Calculated properties

At the PET-OMAD-S (machine-learned potential) level, indium on the silicon site in MgCu2SiS2Se2 (Fmm2) (1 in every 4 substituted) shows a substitution energy of 0.49 eV.
At the DFT (r2SCAN) level, SrAs2Se2S2 (P1) shows a density of 3.858 g/cc, a ⟨dNN⟩ of 2.395 Å, a unit-cell parameter a of 5.713 Å, a unit cell dimension b of 6.072 Å, a c-axis lattice parameter of 6.242 Å and an average nearest-neighbor distance for sulfur atoms of 2.245 Å.
At the DFT (PBEsol) level, PdPt2Si2 (P4/mbm) shows a computed Eg of 0.00 eV.
At the HSE06+D3 level, a 2D sheet of MgPSe3 (R-3) (3-layer) shows a computed minimum direct band gap of 3.058 eV and a directional harmonic mean hole mass ⟨1/mh*⟩⁻¹ of 0.542 m_0.
At the DFT (PBEsol) level, W substituting for Ti in L12 TiCo3 (Pm-3m) (1 in 8) shows a DOS near EF (about ±0.4 eV) of 1.328 states/eV per atom and a maximum atom-resolved spin moment of 0.000 μ_B.
At the MACE-MPA-0 (machine-learned potential) level, a sheet of MnS2 (P63mc) (1 layer) (remark: doubtful: it includes the strain energy of another functional's geometry) shows a formation energy of -0.59 eV per atom.
According to r2SCAN+rVV10, the (100) surface of TiV6Mn2 (C2/m) (8.8 Å film) has a DOS near EF (about ±0.2 eV) of 1.203 states/eV per atom.
At the DFT (r2SCAN) level, magnesium on the aluminum site (site 1 of 2) in defect chalcopyrite CdAl2Se4 (1 in every 10 substituted) shows a substitution energy of 1.10 eV.